Calculated properties

[r2SCAN with HSE06 band edges] normal spinel MgIn2S4, S interstitial (remark: further charges may be stable): spectral width of the emission at T = 300 K (e⁻ capture, initial q = +1) = 0.40 eV
[r2SCAN+U+rVV10] MoO(OH) (P21/m): electron affinity E_EA of the free-standing monolayer = 1.15 eV, out-of-plane distance between a layer's outermost nuclei = 4.01 Å, single-layer strain on separation from the parent crystal = 0.2 %, interlayer spacing in the crystal = 4.54 Å, shortest interlayer contact = 1.45 Å
[r2SCAN] Bi1 O2 Y2 (No. 139), single strontium impurity atom (remark: it replaces Y; with a chemical potential of -2.72 eV for the replaced atom): heat of solution with respect to the pure elemental solute = -1.29 eV
[HSE06] Bi3NbO7 (P-1), (010) surface, ending in Bi over Bi and O, from the bulk band edges: E_vac − E_CBM = 1.2 eV
[HSE06] Ga2 Se1 Si1 (No. 122), Se antisite on the Ga site: (+/0) CTL above the VBM = 0.18 eV, donor ionization energy (+/0) = 1.57 eV, acceptor ionization energy (0/−) = 0.51 eV, (0/−) CTL below the CBM = 1.25 eV
[HSE06] cubic Sc2O3 (No. 206), N-for-O substitution next to a H interstitial defect: complex binding energy for N_O[2+] + H_i[+] -> (N_O–H_i)[3+] (> 0 is attractive) = -0.30 eV, complex binding energy for N_O[−] + H_i[+] -> (N_O–H_i)[0] (> 0 is attractive) = 1.56 eV, complex binding energy for N_O[−] + H_i[−] -> (N_O–H_i)[2−] (> 0 is attractive) = -0.19 eV
[r2SCAN] In1 Mg2 N4 Sb1(010) (No. 31), outermost layer Mg2N2, subsurface InSbN, from the bulk band edges: ionisation energy = 5.3 eV
[HSE06] wurtzite ZnO (P63mc), N on O's site next to N on O's site (remark: the host may rearrange around N_O–N_O(+3); the host may rearrange around N_O(+3)): complex binding energy for p-type limit, E_F = E_v (> 0 is attractive) = 2.26 eV
[r2SCAN] Mn3 O2 Sb2 Sr2 (No. 139): average volume per atom = 20 Å^3/atom
[r2SCAN+rVV10 with HSE06 band edges] As4 Ba2 Sr1 (No. 43), Sn-for-As substitution, at (0.08, 0, 0.01) on the 16b Wyckoff position: (+/0) CTL above the VBM = 0.15 eV, donor ionization energy (+/0) = 1.03 eV, acceptor ionization energy (0/−) = 0.72 eV, (0/−) CTL below the CBM = 0.45 eV
[RPA+ on HSE06's orbitals] Al1 N1, migration of the W interstitial, wurtzite, charge state +2, unpaired electrons: 2 (remark: this method missed its lab check): ΔE_m for migration in the (0 0 1) plane = 2.13 eV
[r2SCAN+rVV10] Au1 Br4 Na1 (No. 14): d_NN(Au–Br) = 2.45 Å, d_NN(Na–Br) = 2.93 Å